The band of the O-H stretch of weakly hydrogen-bonded OH bonded to Si (the 2nd highest in wavenumber of 3 such; one mode per cell) at the reacting site after the step Hf-O-H* + ZrCl4 → Hf-O-ZrCl3* + HCl (earlier: HfCl4 binds at O-H and loses Cl as HCl, then H2O replaces the grafted group's Cl with OH, releasing HCl (three times)) on hydroxylated (101) face of α-cristobalite SiO2 with 4.9 OH nm⁻² present as single silanols (lateral cell size 1.6 nm²) was studied in r²SCAN+rVV10 (remark: such values missed their lab check in r2SCAN+rVV10; the product may have lower forms), where its harmonic wavenumber equals 3695 cm-1 and its harmonic wavenumber with D in place of H equals 2690 cm-1.